DFT results

| Compound | Symmetry | System | Theory | Result | measured |
|---|---|---|---|---|---|
| anatase (titania) | - | ε_biax = -2% in the (001) plane | DFT-PBEsol | lattice constant a 3.698 Å; lattice constant c 9.881 Å; density 3.926 g/cm³; mean distance to the nearest neighbour 1.906 Å; shortest distance from Ti to its first shell of neighbours 1.906 Å; longest distance from Ti to its first shell of neighbours 2.009 Å | unstrained TiO2 (anatase, I41/amd): a = 3.784, c = 9.507 Å, density = 3.84 g/cm³ (specific gravity) |
| GaAuSTe | Cc, #9 | - | DSH | calculated band gap 2.81 eV | - |